Computed values

amorphous MoO3 slab with a surface OH density of 4.1 per nm², modeling the native oxide on molybdenum, reaction O-H* + Ru(tmm)(CO)3 → O-Ru(CO)3(tmm·H)* (Ru(tmm)(CO)3 = tricarbonyl(trimethylenemethane)ruthenium) at a full inhibitor layer of ethanol (bound by EtOH + OH* → C2H5O* + H2O; 3.4 per nm²), 1.46 nm² cell, gas at 10 Pa by transition-state theory on r2SCAN+rVV10 (remark: not checked against measurements; from a constrained structure, not a true saddle; one patch of a glass that a learned potential made; the product can fall back, so it assumes a further step that takes 1 s; with estimated vibrations) -> log10 of the net rate per site in s⁻¹ at 150 °C, for this reaction in the absence of competing ones -1.2, log10 of the net rate per site in s⁻¹ at 250 °C, for this reaction in the absence of competing ones -2.9, log10 of the net rate per site in s⁻¹ at 350 °C, for this reaction in the absence of competing ones -4.6
amorphous Al2O3 with 7.2 OH per nm², reaction C10H23OSi* + H2 → C10H24OSi + H* at a full inhibitor layer of (dimethylamino)dimethyl(octyl)silane (bound by SiMe2(nOct)(NMe2) + H* → SiC10H23* + C2H7N; 2.7 per nm²), 1.11 nm² cell by HSE06-D3(BJ)//r2SCAN+rVV10 (remark: r2SCAN+rVV10 missed its lab check on layers' densities and losses; crowded by its periodic images; includes a surface proton's move; one patch of a glass that a learned potential made; the slab has a lower form) -> surface reaction barrier starting from the adsorbed state 1.80 eV
bare Cu(111), reaction Hf(NMe2)4 → Hf(NMe2)3* + NMe2* (Hf(NMe2)4 = tetrakis(dimethylamido)hafnium) at a full inhibitor layer of octylphosphonic acid (bound by OctPO3H2 → PC8H18O3* + ½ H2; 5.4 per nm²), less one molecule per cell,, 1.48 nm² cell by optB88-vdW//r2SCAN+rVV10 (remark: not checked against measurements; a surface atom is drawn up, over an unknown barrier; from a constrained structure, not a true saddle; its electronic state is in doubt; the inhibitors move aside, over an unknown barrier; the reference layer relaxed to a lower form) -> apparent activation energy relative to the separated reactants 3.93 eV, surface reaction barrier starting from the adsorbed state 4.64 eV
a-HfO2 with a surface OH coverage of 6.7 per nm², reaction O-H* + Hf(OiPr)4 → O-Hf(OiPr)3* + iPrOH (Hf(OiPr)4 = tetraisopropoxohafnium) at a full inhibitor layer of aniline (bound by aniline + OH* → C6H6N* + H2O; 4.2 per nm²), less one molecule per cell,, 1.19 nm² cell, gas at 10 Pa by transition-state theory on r2SCAN+rVV10 (remark: not checked against measurements; a surface atom is drawn up, over an unknown barrier; crowded by its periodic images; from a constrained structure, not a true saddle; one patch of a glass that a learned potential made; the true top may be higher; with estimated vibrations) -> log10 of the net rate per site in s⁻¹ at 150 °C, for this reaction in the absence of competing ones -6.3, log10 of the net rate per site in s⁻¹ at 250 °C, for this reaction in the absence of competing ones -6.4, log10 of the net rate per site in s⁻¹ at 350 °C, for this reaction in the absence of competing ones -6.4
SiO2(101) (α-cristobalite, 4.9 single SiOH/nm²), (cyclopentadienyl)tris(dimethylamido)hafnium adsorbed, 1.63 nm² cell by r2SCAN+rVV10 -> d_min(N_molecule–H_surface) 1.59 Å, maximum adsorption-induced Hf–N bond stretching in the molecule 4 %, Q_Bader(adsorbate) 0.14 e
clean (110) surface of tungsten, reaction [C6H5N]H* + SiH3(NiPr2) → [C6H5N]SiH3* + HNiPr2 (SiH3(NiPr2) = (diisopropylamino)silane) at a full inhibitor layer of aniline (bound by aniline → C6H6N* + ½ H2; 2.7 per nm²), 1.48 nm² cell by r2SCAN+rVV10 (remark: an unconfirmed saddle; other bonds change too) -> QTAIM charge of the reacting H atom at the transition state 0.44 e, QTAIM charge of the reacting Si atom at the transition state 1.67 e
clean (0001) surface of ruthenium, reaction RuO4 → RuO3* + O* at a full inhibitor layer of 1-octanethiol (bound by OctSH → C8H17S* + ½ H2; 5.7 per nm²), 1.57 nm² cell, gas at 10 Pa by transition-state theory on rev-vdW-DF2//r2SCAN+rVV10 (remark: not checked against measurements; from a constrained structure, not a true saddle; other bonds change too; the inhibitors move aside, over an unknown barrier; the rate leaves out the wait in a deeper state, so may be far too fast; the top may be a constrained point on the way into the layer; with estimated vibrations) -> decadic logarithm of the reverse reaction rate constant, k in s⁻¹, at 250 °C -16.6
bare Mo(110), MoCl5 adsorbed on a full inhibitor layer of (dimethylamino)dimethyl(octyl)silane (bound by SiMe2(nOct)(NMe2) → SiC12H28N* + ½ H2; 2.6 per nm²), 1.54 nm² cell by rev-vdW-DF2//r2SCAN+rVV10 (remark: not checked against measurements; the adsorbed precursor is ionized, so this holds only at about one per cell) -> energy of molecular adsorption, with negative values meaning bound -2.00 eV